First-principles data

1. the gas-phase ion-pair formation e⁻ + TiCl(NH2)2 → Ti(NH2)2⁺ + Cl⁻ + e⁻: B2GP-PLYP-D3(BJ)//ωB97X-D3(BJ) (remark: not checked against measurements) thermochemical threshold energy at 0 K 7.89 eV
2. baddeleyite-type HfO2, Ir_{Hf}, net spin 1 μB at charge -4 and 0 μB at charge -5, in a metastable form at charge -4: hybrid DFT (HSE06) (remark: it has rearranged away from the named sites; one charge is never the lowest (negative U); such energies were too low in their lab check) vertical emission energy if radiative (electron capture at charge -4) 0.13 eV, vertical photoionization energy (electron release from charge -5) 2.35 eV
3. gas-phase abstraction Ir(MeCp)(chd) + OH → Ir(cyclo[CH2CHCHCHCHCH])(MeCp) + H2O, chd: 1,3-cyclohexadiene: ωB97X-D3(BJ) reaction entropy at 298 K and 1 bar 14.5 J/(mol K), zero-point contribution to the reaction enthalpy -4.6 kJ/mol
4. gaseous Ga(NCO)2, name: bis(isocyanato)gallium: ωB97X-D3(BJ) Ga-N distance (center to ligand) 1.847 Å, N-Ga-N angle 113 degrees
5. H2O(a) → OH(a) + H(a) step on the C49-TiSi2(021) slab terminated by Si (bulk cell with a < c < b): RPBE//rev-vdW-DF2 (remark: not checked against measurements) reaction energy (each species adsorbed separately) -1.18 eV
6. (43-73) TB in hcp-Ru: PBEsol + Landauer transport (remark: the same calculation in r2SCAN missed its lab check; a lower structure may exist) specific resistance 0.650 fΩ m², mean electron reflection probability 50.0 %, Landauer conductance per area 0.7693 ×10¹⁵ S/m²
7. amorphous In-Ga-Zn oxide (In:Ga:Zn = 5:1:6), Zn atom (bonded to 5 O; 3.93 Å from the defect) at an O vacancy (charge 0; the missing O was bonded to 2 In and 2 Zn; nearest metals In at 1.6 Å, Zn at 1.8 Å, Zn at 2.1 Å, In at 2.3 Å and Ga at 3.7 Å): DFT (r2SCAN) (remark: not checked against measurements; a learned potential made the glass; with the core hole its sign may differ) initial-state Zn 1s binding-energy shift (relative to its element's mean in the defect-free film) 0.15 eV, initial-state Zn 1s binding-energy shift (relative to the same atom without the defect) 0.16 eV
8. gas-phase electron-impact dissociative ionization e + CoO(OH)2 → Co(OH)2⁺ + O + 2e: ωB97M-V//ωB97X-D3(BJ) (remark: not checked against measurements; unsure, as CCSD(T) disagrees) thermochemical threshold energy at 0 K 11.42 eV
9. gas-phase dissociative ionization e⁻ + CF3C≡CF → C3F3⁺ + F + 2 e⁻, parent molecule: tetrafluoropropyne: CCSD(T)//ωB97X-D3(BJ) thermochemical threshold energy at 0 K 13.14 eV
10. amorphous InGaZnO4 generated with a cooling rate of 3 K/ps, O atom (bonded to 3 In and 1 Zn; 3.05 Å from the defect) at an O vacancy (charge 0; the missing O was bonded to 1 In, 1 Ga and 2 Zn; nearest metals Ga at 1.5 Å, Zn at 1.5 Å, In at 2.2 Å, Zn at 2.5 Å and Zn at 3.6 Å): LAK on r2SCAN geometries (remark: such values missed their lab check; a learned potential made the glass; the sign means little, as η is near 1) quadrupole coupling C_Q of ¹⁷O -1.43 MHz
11. bare W(110) surface, reaction Si2Cl6 → Si(SiCl3)Cl2* + Cl* at a full inhibitor layer of (dimethylamino)trimethylsilane (bound by SiMe3(NMe2) → SiC5H14N* + ½ H2; 2.0 per nm²), less one molecule per cell,, 1.48 nm² cell, gas at 10 Pa: transition-state theory on rev-vdW-DF2//r2SCAN+rVV10 (remark: not checked against measurements; an unconfirmed saddle; its electronic state is in doubt; other bonds change too; with estimated vibrations) log10 of the net rate per site in s⁻¹, ignoring competing reactions (250 °C) 4.1, log10 of the net rate per site in s⁻¹, ignoring competing reactions (400 °C) 4.1, log10 of the net rate per site in s⁻¹, ignoring competing reactions (550 °C) 4.0
12. gaseous SiCl2(AsH3)⁺, doublet, cation of: (arsine)dichlorosilicon: ωB97X-D3(BJ) Si-Cl distance (center to ligand) 2.005 Å, Si-As distance 2.406 Å, As-Si-Cl angle 103 degrees, Cl-Si-Cl angle 115 degrees
13. a-In–Ga–Zn–O with cation ratio In:Ga:Zn = 4:2:3, O atom (bonded to 2 In and 2 Zn; 3.97 Å from the defect) at interstitial H (charge -1; as H on metal; nearest metals Zn at 1.7 Å, In at 2.0 Å, Ga at 2.5 Å, Zn at 3.0 Å and In at 3.1 Å): DFT (r2SCAN) (remark: not checked against measurements; a learned potential made the glass; usually not the lowest form at this charge; includes a lasting rearrangement of the glass; without the cell's charged background, about 0.2 eV higher per unit of positive charge; with the core hole its sign may differ) initial-state O 1s binding-energy shift (relative to its element's mean in the defect-free film) 0.08 eV, initial-state O 1s binding-energy shift (relative to the same atom without the defect) -0.10 eV
14. O vacancy with one H inside, in amorphous GaZnO (cation ratio Ga:Zn = 1:5), charge -1, with H bonded to Zn at 1.64 Å, Ga at 1.83 Å, Zn at 2.20 Å, and 2.35 Å from the nearest O: DFT (r2SCAN) (remark: a learned potential made the glass; this method's wavenumbers just missed their lab check) highest harmonic wavenumber of H 1648 cm-1, Bader charge of H -0.48 e
15. Lu2Cu2In in P4/mbm, no. 127, r2SCAN structure: r2SCAN + Boltzmann transport with a constant mean free path (remark: not checked against measurements) transverse orbital magnetoresistance Δρ/ρ (averaged over three axes, with field times mean free path at 100 T nm) 3.2 %, transverse orbital magnetoresistance Δρ/ρ (averaged over three axes, with field times mean free path at 1000 T nm) 47 %, longitudinal orbital magnetoresistance Δρ/ρ (averaged over three axes, with field times mean free path at 100 T nm) 1.2 %, longitudinal orbital magnetoresistance Δρ/ρ (averaged over three axes, with field times mean free path at 1000 T nm) 17 %
16. the gas-phase dissociative electron attachment e⁻ + AlMe(NH2)2 → AlMe(NH2) + NH2⁻: ωB97M-V//ωB97X-D3(BJ) (remark: not checked against measurements) thermochemical threshold energy at 0 K 4.04 eV
17. attack by HF2⁻(aq) on the SiON model cluster Si(NH2)(OH)2-OSiH3 with rupture of the Si–O bond, 3 further explicit waters, etchant at 1 mol/L, associative path: PBE0-D3(BJ)/SMD//B3LYP-D4 (remark: this method missed its lab check; the change with temperature is unreliable; probably overstates the barrier, as another protonated group would leave first) log10 of the Eyring rate per bond in s⁻¹ (80 °C, 1 mol/L of etchant) 3.3
18. amorphous In-Ga oxide (In:Ga = 1:1), In atom (neighbours O at 2.06, 2.07, 2.10 and 2.12 Å; nearest metal Ga at 3.18 Å; 2.13 Å from the defect) at an O vacancy (charge +1; the missing O was bonded to 2 In and 1 Ga; nearest metals Ga at 2.0 Å, In at 2.1 Å, In at 2.2 Å, Ga at 3.7 Å and In at 3.7 Å): DFT (r2SCAN) (remark: not checked against measurements; a learned potential made the glass; this method's Ga and In couplings were 30 to 70% too small in two measured radicals; the isotropic part lacks core polarization; this form is never the stable one in HSE06) isotropic ¹¹⁵In hyperfine coupling 949 MHz, principal ¹¹⁵In hyperfine value (smallest in size) 922 MHz, principal ¹¹⁵In hyperfine value (middle in size) 927 MHz, principal ¹¹⁵In hyperfine value (largest in size) 998 MHz
19. a Si dangling bond (backed by two N and one O) near the interface of Si4O5N2 on Si(001), 4.1 Å into the amorphous Si4O5N2 from interface 1, total charge 0, reaction: Si• + HF → Si-F + H: r2SCAN+rVV10 (remark: one path at one site in one model; not checked against measurements) forward barrier 2.05 eV, reverse barrier 1.56 eV, reaction energy (final less initial state) 0.49 eV
20. formation of atomic Cu and SiH3I from CuI and SiH3 by gas-phase abstraction: ωB97X-D3(BJ) Cu-I distance (reacting bond in the first reactant) 2.37 Å, Cu-I Mayer bond order (reacting bond in the first reactant) 1.04, Hirshfeld charge on the Cu in the first reactant 0.36 e
21. gas-phase reaction TiCp2Cl2 + NH3 → TiCpCl2(NH2) + CpH: ωB97M-V//PBE0-D3(BJ) (remark: not checked against measurements) reaction enthalpy at 298 K 37.0 kJ/mol, Gibbs energy of reaction at 298 K and 1 bar 24 kJ/mol, Gibbs energy of reaction at 500 K and 1 bar 15 kJ/mol, Gibbs energy of reaction at 700 K and 1 bar 6 kJ/mol
22. gas-phase reaction SiH(CH3)3 → Si(CH3)3 + H: r2SCAN+rVV10//PBE0-D3(BJ) (remark: not checked against measurements) reaction enthalpy at 298 K 375.8 kJ/mol
23. amorphous In2O3, O atom (bonded to 4 In; 3.11 Å from the defect) at interstitial H (charge -1; as a hydroxyl; nearest metals In at 2.7 Å, In at 2.7 Å, In at 2.8 Å, In at 3.0 Å and In at 3.1 Å): LAK on r2SCAN geometries (remark: such values missed their lab check; a learned potential made the glass; it may ionize in a larger cell; metals trap two of the electrons, and in HSE06 such forms are almost never as stable as charge +1) quadrupole coupling C_Q of ¹⁷O -1.95 MHz
24. a-In–Ga–Zn–O with cation ratio In:Ga:Zn = 1:1:2, O atom (of a hydroxyl; neighbours In at 2.08 Å (which has 5 O), In at 2.28 Å (4 O), Zn at 2.29 Å (5 O); H at 0.986 Å; 0.99 Å from the defect) at interstitial H (charge -1; as a hydroxyl; nearest metals Zn at 2.3 Å, In at 2.5 Å, In at 2.8 Å, Zn at 2.8 Å and Ga at 3.1 Å): DFT (r2SCAN) (remark: such values missed their lab check; a learned potential made the glass; it may ionize in a larger cell; metals trap two of the electrons, and in HSE06 such forms are almost never as stable as charge +1; includes a lasting rearrangement of the glass) quadrupole coupling C_Q of ¹⁷O -5.34 MHz, field-gradient asymmetry η 0.70